Simulation summary

formula, system, functional, remark, result
a-InGaZnO4 obtained at a quenching rate of 270 K ps⁻¹, "In atom (bonded to 5 O at 2.09 to 2.19 Å), quenched, defect-free, sample ID 5", HSE06 on r2SCAN geometries, "such values missed their lab check, which had only other elements; a learned potential made the glass; the sign means little, as η is near 1", quadrupole coupling constant C_Q of ¹¹⁵In -201 MHz
amorphous In-Ga-Zn oxide (In:Ga:Zn = 4:1:1), "In atom (bonded to 6 O at 2.05 to 2.26 Å), defect-free, quenched sample 3", r2SCAN, "such values missed their lab check, which had only other elements; a learned potential made the glass", quadrupole coupling constant C_Q of ¹¹⁵In -126 MHz; EFG asymmetry parameter η 0.65
amorphous In-Ga-Zn-O (In:Ga:Zn = 5:1:6), "In atom (neighbours O at 2.01, 2.04, 2.12 and 2.31 Å; nearest metal Zn at 3.07 Å; 2.22 Å from the defect) at an O vacancy (charge +2; the missing O was bonded to 2 In and 1 Ga; nearest metals In at 2.2 Å, Ga at 2.5 Å, Zn at 3.2 Å, Zn at 3.3 Å and In at 3.3 Å)", LAK on r2SCAN geometries, "such values missed their lab check, which had only other elements; a learned potential made the glass; includes a lasting rearrangement of the glass", quadrupole coupling constant C_Q of ¹¹⁵In 482 MHz; EFG asymmetry parameter η 0.70
amorphous In-Ga-Zn-O (In:Ga:Zn = 1:2:1), "In atom (bonded to 5 O; 3.06 Å from the defect) at an O vacancy (charge 0; the missing O was bonded to 1 In and 2 Ga; nearest metals In at 1.6 Å, Ga at 1.7 Å, Ga at 2.9 Å, In at 3.1 Å and Zn at 3.4 Å)", HSE06 on r2SCAN geometries, "such values missed their lab check, which had only other elements; a learned potential made the glass; includes a lasting rearrangement of the glass", quadrupole coupling constant C_Q of ¹¹⁵In 211 MHz